{"compound": "zinc-blende BP", "system": "at 6 GPa", "method": "PBE+D4", "average electron effective mass [m_e]": 0.30, "expt.": "BP (zincblende, F-43m) at ambient pressure: electron mass = 0.67 m_e (300 K)"}
{"compound": "rock-salt LiCl", "method": "PBE", "average electron effective mass [m_e]": 0.47}
{"compound": "alpha-CsHF2", "space_group": "#140", "method": "r2SCAN", "average electron effective mass [m_e]": 0.51}
{"compound": "zinc-blende SiC", "system": "+2% uniaxial strain along [110]", "method": "r2SCAN", "average electron effective mass [m_e]": 0.30, "expt.": "unstrained SiC (zincblende, F-43m): electron mass = 0.31 m_e"}
{"compound": "CdPbS2", "space_group": "#115", "method": "r2SCAN", "average electron effective mass [m_e]": 0.37}
{"compound": "MgGeO2", "space_group": "#166", "system": "on the lattice of MgGeN2", "method": "PBE", "average electron effective mass [m_e]": 0.49}
{"compound": "Na2Te", "space_group": "Fm-3m", "method": "PBE", "average electron effective mass [m_e]": 0.22}
{"compound": "half-Heusler HfPtGe", "space_group": "F-43m", "method": "PBEsol", "average electron effective mass [m_e]": 0.99}